DFT results

crystal	symmetry	functional	elastic shear modulus [GPa]	Young's modulus E [GPa]
MgSi5P2	P-4m2	r2SCAN	49	124